DFT results

DFT-r2SCAN predicts that YRuAl (P-6m2, #187) has a calculated density of 6.089 g/cm^3, a mean nearest-neighbour distance of 2.701 Å, a unit-cell parameter a of 4.338 Å, a c of 3.630 Å and a mean bond length between the Al site and its 3 nearest neighbours of 2.505 Å.
BLYP predicts that MgLaCu2Ge2 (P-3m1, #164) has a mean atomic volume of 19.9 Å3/atom.
r2SCAN+D3(BJ) predicts that MgCdZn3S5 (R3m) (remark: doubtful: it includes the strain energy of another functional's geometry) has an E_form of -1.11 eV/atom.
DFT (LDA) predicts that cassiterite (SnO2) has an E_form of -1.87 eV/atom. When SnO2 (P42/mnm) is measured, the formation enthalpy is -577.6 kJ/mol, or -1.995 eV/atom (tetragonal, 298.15 K).
DFT-PBEsol predicts that SiGe (Cm, #8) has a theoretical band gap E_g of 0.39 eV. Experiment gives Si0.5Ge0.5 (alloy, amorphous) an optical gap of 1.43 eV (film, hydrogenated a-Si,Ge:H, about 50 at.% Ge, magnetron sputtered, Tauc plot).
N12 predicts that BaIrAs2 (R-3m, #166) (remark: doubtful: it relaxed to a cell whose proportions differ from the given one's by over 8%) has a near-Fermi-level density of states (DOS, window half-width ≈ 0.2 eV) of 0.385 states/eV per atom and a Fermi-surface average of v_F of 6.050 10⁵ m/s.
optPBE-vdW predicts that Pt2CuGa (Cmmm, #65) has a mean atomic volume of 14.6 Å3/atom.
PET-OMat-S (machine-learned potential) predicts that LuZr3 (P-6m2) has a lowest zone-center optical phonon frequency (negative if imaginary) of 58.47 cm^-1.